We ran r2SCAN+rVV10 with HSE06 band edges on cubic GeTe(100) on a Ge(100) substrate and found that its valence-band edge of GeTe above that of Ge is 0.538 eV and its conduction-band edge of GeTe above that of Ge is 0.148 eV.
We ran r2SCAN+rVV10 with HSE06 band edges on BaSe(100) on a RbLuS$_2$(0001) substrate and found that its valence-band edge of BaSe above that of RbLuS$_2$ is -2.48 eV and its conduction-band edge of BaSe above that of RbLuS$_2$ is -3.04 eV.
We ran r2SCAN+rVV10 with HSE06 band edges on C2/m AlNbO4(001) on Pm-3m BaSnO3(100) and found that its valence-band edge of AlNbO$_4$ above that of BaSnO$_3$ is -1.09 eV and its conduction-band edge of AlNbO$_4$ above that of BaSnO$_3$ is 1.44 eV.
We ran r2SCAN+rVV10 with HSE06 band edges on DyCl$_3$(001) on a ZnO(10-10) substrate (remark: 4f levels left out) and found that its valence-band edge of DyCl$_3$ above that of ZnO is -0.723 eV and its conduction-band edge of DyCl$_3$ above that of ZnO is 1.54 eV.
When Pnma PbBi2S4(001) on P4/nmm NdOCl(001) is calculated with r2SCAN+rVV10 with HSE06 band edges (remark: 4f levels left out), the valence-band edge of PbBi$_2$S$_4$ above that of NdOCl is 1.56 eV and the conduction-band edge of PbBi$_2$S$_4$ above that of NdOCl is -3.10 eV.
We ran r2SCAN+rVV10 with HSE06 band edges on Pnna GeAsSe(001) on C2/c BiVO4(010) and found that its valence-band edge of GeAsSe above that of BiVO$_4$ is 1.40 eV and its conduction-band edge of GeAsSe above that of BiVO$_4$ is 0.541 eV.
We ran r2SCAN+rVV10 with HSE06 band edges on BaSnO$_3$(100) on a Ba$_3$P$_2$O$_8$(0001) substrate and found that its valence-band edge of BaSnO$_3$ above that of Ba$_3$P$_2$O$_8$ is 0.227 eV and its conduction-band edge of BaSnO$_3$ above that of Ba$_3$P$_2$O$_8$ is -4.25 eV.
We ran r2SCAN+rVV10 with HSE06 band edges on CaCl$_2$(010) on a B$_4$C(010) substrate, lattice match 2 and found that its valence-band edge of CaCl$_2$ above that of B$_4$C is -2.37 eV and its conduction-band edge of CaCl$_2$ above that of B$_4$C is 0.894 eV.
We ran r2SCAN+rVV10 with HSE06 band edges on CsS(101) on a cubic CdS(110) substrate and found that its valence-band edge of CsS above that of CdS is 0.612 eV and its conduction-band edge of CsS above that of CdS is 1.21 eV.
When I-42d CuInS2(110) on I-42d CuGaSe2(110) is calculated with r2SCAN+rVV10 with HSE06 band edges, the valence-band edge of CuInS$_2$ above that of CuGaSe$_2$ is -0.257 eV and the conduction-band edge of CuInS$_2$ above that of CuGaSe$_2$ is -0.433 eV.
We ran r2SCAN+rVV10 with HSE06 band edges on Cu$_2$CdGeTe$_4$(001) on a Cu$_2$CdSiTe$_4$(001) substrate and found that its valence-band edge of Cu$_2$CdGeTe$_4$ above that of Cu$_2$CdSiTe$_4$ is 0.161 eV and its conduction-band edge of Cu$_2$CdGeTe$_4$ above that of Cu$_2$CdSiTe$_4$ is -0.454 eV.
We ran r2SCAN+rVV10 with HSE06 band edges on the F-43m AlSb(110)/R-3m RbLaS2(10-14) interface, fit 2 and found that its valence-band edge of AlSb above that of RbLaS$_2$ is 1.73 eV and its conduction-band edge of AlSb above that of RbLaS$_2$ is -0.145 eV.
We ran r2SCAN+rVV10 with HSE06 band edges on rhombohedral MoS$_2$(0001) on a SiGe(110) substrate and found that its valence-band edge of MoS$_2$ above that of SiGe is -0.399 eV and its conduction-band edge of MoS$_2$ above that of SiGe is 0.00317 eV.
When Ba$_3$In$_2$O$_6$(001) on a BaMg$_2$P$_2$(10-11) substrate is calculated with r2SCAN+rVV10 with HSE06 band edges, the valence-band edge of Ba$_3$In$_2$O$_6$ above that of BaMg$_2$P$_2$ is -1.64 eV and the conduction-band edge of Ba$_3$In$_2$O$_6$ above that of BaMg$_2$P$_2$ is -1.28 eV.
When Te(10-10) on a RuAs$_2$(101) substrate is calculated with r2SCAN+rVV10 with HSE06 band edges, the valence-band edge of Te above that of RuAs$_2$ is 0.298 eV and the conduction-band edge of Te above that of RuAs$_2$ is -0.289 eV.
When I4/mmm Na2HgO2(001) on Ia-3 In2O3(100) is calculated with r2SCAN+rVV10 with HSE06 band edges, the valence-band edge of Na$_2$HgO$_2$ above that of In$_2$O$_3$ is 0.297 eV and the conduction-band edge of Na$_2$HgO$_2$ above that of In$_2$O$_3$ is 0.485 eV.